Calculated properties

* Sc5C (space group R-3m), O substituting for C (O(C)), 1 in 4: LDA (remark: doubtful: it includes the strain energy of another functional's geometry) energy of substitution -5.97 eV
* Ba2BiNbO6 (space group C2/m), Zn substituting for Bi (Zn(Bi)), 1 in 4: r²SCAN+SOC energy of substitution -0.55 eV
* Ag4TeO4S (space group P213), Cu substituting for Ag (Cu(Ag)) (3-fold site), 1 in 16: MACE-MPA-0 (machine-learned potential) energy of substitution 0.19 eV
* Ga6N3P2As (space group Pm), Zn substituting for Ga (Zn(Ga)) (site 4 of 6), 1 in 12: r²SCAN energy of substitution 0.55 eV
* GeBi4Te7 (space group P-3m1), Se substituting for Te (Se(Te)) (site 3 of 4), 1 in 21: MACE-MPA-0 (machine-learned potential) (remark: doubtful: it includes the strain energy of another functional's geometry) energy of substitution -0.10 eV
* Ba2Cu2Cd2S5 (space group C2/m), Zn substituting for Cu (Zn(Cu)), 1 in 6: PBEsol energy of substitution 0.35 eV
* Ga5Al3N6P2 (space group Cm), B substituting for Al (B(Al)) (site 3 of 3), 1 in 6: HSE06 energy of substitution 2.65 eV
* Sc2AuAg3 (space group P4mm), Cd substituting for Ag (next to 5 Ag and 5 Sc), 1 in 12: r²SCAN-L (remark: doubtful: it includes the strain energy of another functional's geometry) energy of substitution 0.05 eV